## Y4Hf3O12 in P-1
r²SCAN results
electronic dielectric permittivity ε_el (r2SCAN meta-GGA): 4.08

## BaZn2O3 in Immm
r²SCAN results
electronic dielectric permittivity ε_el (r2SCAN meta-GGA): 4.36

## wurtzite cadmium(II) oxide
r²SCAN results
electronic dielectric permittivity ε_el (r2SCAN meta-GGA): 7.87
lab value: CdO (cubic, Fm-3m): electronic permittivity = 5.3

## KAgO in I4/mmm
r²SCAN results
electronic dielectric permittivity ε_el (r2SCAN meta-GGA): 3.65

## InSiS3 in P-31m
r²SCAN results
electronic dielectric permittivity ε_el (r2SCAN meta-GGA): 6.25

## CuBeGaSe3 in Cm
r²SCAN results
electronic dielectric permittivity ε_el (r2SCAN meta-GGA): 7.68

## CuCd2GaTe4 in I-42m
r²SCAN results
electronic dielectric permittivity ε_el (r2SCAN meta-GGA): 9.54

## CdAl4As4S in R3m
r²SCAN results
electronic dielectric permittivity ε_el (r2SCAN meta-GGA): 7.67